First-principles data

crystal & case & method & remark & result \\
\hline
NH$_{2}$ on Mo(110) with preadsorbed ethylbenzene (1.7 molecules/nm²) & 1.75 nm² cell, PhEt: ethylbenzene & rev-vdW-DF2 & the search may have missed a lower arrangement of the layer & shortest N-Mo distance (adsorbate N, surface Mo) 2.18 Å; adsorbate N–H bond length 1.02 Å \\
benzotriazole adsorbed on bare β-Mo2N(001) & coverage 0.69 per nm², intact & rev-vdW-DF2 & the surface is metastable, as it has a lower form & shortest adsorbate–surface N–Mo distance 2.17 Å \\